crystal, symmetry, theory, result
Hf₂PdZn₃, P6/mmm, DFT (r2SCAN), ρλ product along the least favorable axis 20.9 ×10⁻¹⁶ Ω m²
C₄H₁₄N₂O₁₀Te₂V₂, P2₁/c, r²SCAN+U+rVV10, avg. Bader charge (N) -1.17 e; avg. Bader charge (H) 0.24 e; avg. Bader charge (V) 2.27 e; avg. Bader charge (C) 0.15 e; avg. Bader charge (O) -1.11 e; avg. Bader charge (Te) 2.42 e
Ce₂Cl₂HN, Ibam, DFT (r2SCAN), heat of formation -2.04 eV/atom
Ag₄Mg₃Sc, P4/mmm, DFT (r2SCAN), number of 3d electrons per scandium atom in filled states 2.0; E_F-referenced center of mass of the occupied Sc 3d partial DOS -1.80 eV; number of 4d electrons per silver atom in filled states 9.8; E_F-referenced center of mass of the occupied Ag 4d partial DOS -5.33 eV
As₂CoTi₃Zr₃, P6̄2m, DFT (r2SCAN), ρλ product along the least favorable axis 33.2 ×10⁻¹⁶ Ω m²
C9H7CrO3, P-1, r²SCAN+rVV10, energy above hull (E_hull) 343 meV atom⁻¹; crystal binding energy relative to isolated atoms 5.18 eV/atom; theoretical density 1.74 g/cm³
S₄Sc₂Y, Cmcm, DFT (r2SCAN), average volume of yttrium atoms by Bader partitioning 14.7 Å^3; average volume of scandium atoms by Bader partitioning 10.4 Å^3; average volume of sulfur atoms by Bader partitioning 26.6 Å^3
AsAu₃Ba, I4mm, DFT (r2SCAN), intensity reflection coefficient at 450 nm 50 %; intensity reflection coefficient at 550 nm 50 %; intensity reflection coefficient at 633 nm 48 %; intensity reflection coefficient at 650 nm 49 %